First-principles data

orthorhombic Ni$_{3}$As$_{2}$O$_{8}$ by r²SCAN+U => free path beyond which half of the heat is carried at 300 K by the Boltzmann equation in r2SCAN+U 80.4 nm, share of the heat-carrying phonons' scattering that is by four-phonon collisions at 300 K by the Boltzmann equation in r2SCAN+U 3.0 %